Computed values

Calculations on RuPt6Zn [P4/mmm] with r2SCAN yield a colour CIELAB (L*) of 87, a colour CIELAB (a*) of 0.00, a colour CIELAB (b*) of 2 and a colour CIELAB (C*) of 2. With r2SCAN+rVV10, we obtain for LaRhSb [P63/mmc, hexagonal] a colour CIELAB (L*) of 69, a colour CIELAB (a*) of 6, a colour CIELAB (b*) of -5 and a colour CIELAB (C*) of 8.